DFT results

DFT-r2SCAN gives the (100) facet of AlCoO3 (P2_1/c) (on: cation) a H2O adsorption energy at a metal or metalloid cation site of -1.46 eV, a NH3 adsorption energy at a metal or metalloid cation site of -1.93 eV and a ΔΔE_ads(H2O − NH3) at a metal/metalloid ion site of 0.47 eV.
r2SCAN+U predicts that the (11-1) facet of Mo3V2O12 (C2/c) (on: cation) has a H2O adsorption energy at a metal or metalloid cation site of -1.54 eV, a NH3 adsorption energy at a metal or metalloid cation site of -2.00 eV and a ΔΔE_ads(H2O − NH3) at a metal/metalloid ion site of 0.46 eV.
r2SCAN+U predicts that the (11-2) surface of HgCrO4 (C2/c) (on: cation) has a H2O adsorption energy at a metal or metalloid cation site of -0.64 eV, a NH3 adsorption energy at a metal or metalloid cation site of -0.88 eV and a ΔΔE_ads(H2O − NH3) at a metal/metalloid ion site of 0.24 eV.
r2SCAN+U gives the (110) facet of MoSi2O6 (C2/c) a H2O adsorption energy at a metal or metalloid cation site of -1.36 eV, a NH3 adsorption energy at a metal or metalloid cation site of -1.37 eV and a ΔΔE_ads(H2O − NH3) at a metal/metalloid ion site of 0.01 eV.